Computed values

crystal  space group  functional  remark  enthalpy of mixing ΔH_mix from the P4/mmm end members In6GaBi and Sn6GaBi [meV per atom]
tetragonal intermetallic InSn5GaBi  P4/mmm  PBEsol+D3  doubtful: it includes the strain energy of another functional's geometry  1.807